Calculated properties

Compound  System  Theory  Remark  Morse-corrected vibrational frequency [1/cm]
α-cristobalite SiO2(101) with 4.9 single silanols per nm²  band of the O-H stretch of weakly hydrogen-bonded OH bonded to Si (the lower in wavenumber of 2 such; one mode per cell) at the reacting site before the step O-H* + GaMe3 → O-GaMe2* + CH4, 1.6 nm² cell  r2SCAN+rVV10  such values missed their lab check in r2SCAN+rVV10; rough for a hydrogen-bonded group  3500
β-Si3N4(0001) functionalized with NH2 at 6.0/nm² and NH at 6.0/nm²  band of the symmetric N-H stretch of weakly hydrogen-bonded NH2 bonded to Hf and Si (the higher in wavenumber of 2 such; one mode per cell) at the reacting site before the step N-HfCl(NH2)2* + NH3 → N-Hf(NH2)3* + HCl (earlier: HfCl4 binds at N-H and loses Cl as HCl, then NH3 replaces the grafted group's Cl with NH2, releasing HCl (twice)), 1.5 nm² per periodic cell  r2SCAN+rVV10  such values missed their lab check in r2SCAN+rVV10; rough for a hydrogen-bonded group  3340